Zr4ON3 (Pm-3m) was studied in r2SCAN, where its ΔH_f equals -2.1 eV per atom.
YBi12Cu6O14Se6 (P4mm) was studied in r2SCAN+rVV10, where its volume equals 17 Å³/atom.
Within r2SCAN, Li2SrOsSi (P4/nmm) is found to have a ΔH_f of -0.2 eV per atom.
Within PBEsol, TiTaCo (I4mm) (remark: the magnetic order is undecided) is found to have a magnetic moment per atom of 0.0 μB/atom.
Within the study of a magnetic slab (r2SCAN), Co2SeS3 (Pm) (face: (0 0 1)) is found to have a surface moment enhancement Δm of the element with the largest magnetic moment of 0.04 μB.
Within r2SCAN, the (0001) surface of Rh4Pd2Pt (R-3m) (remark: on (0001), with the saddle 0.06 eV below the gas) is found to have a kinetic barrier to dissociative adsorption of H2 gas with the r2SCAN meta-GGA of 0 eV.
Within r2SCAN+rVV10, InGe4SbTe6 (P-3m1) is found to have a shear modulus G of 30 GPa and a Young's modulus of elasticity of 73 GPa.
Within r2SCAN, NbCuAg (P4/nmm) is found to have a volume of 16 Å³/atom.